{"compound": "CrSnNbO₆", "space_group": "R3, rhombohedral", "method": "DFT-r2SCAN", "largest spin moment on one atom [μB]": 1.140}
{"compound": "Ba₂RuNbO₆", "space_group": "P4/mmm, tetragonal", "system": "biaxially strained by +3% in the (110) plane", "method": "DFT-HSE06", "largest spin moment on one atom [μB]": 0.828}